DFT results

compound  space group  functional  majority-minus-minority spin polarisation of the current [%]  min. plasma freq. over all directions [eV]  largest principal plasma frequency [eV]  ρ × λ [10⁻¹⁶ Ω m²]  ρ × λ (best axis) [10⁻¹⁶ Ω m²]  ρ × λ (worst-case axis) [10⁻¹⁶ Ω m²]
Au₅SbSn₄  R3̄m  r²SCAN  0.00  7.71  8.37  9.1  8.6  10.2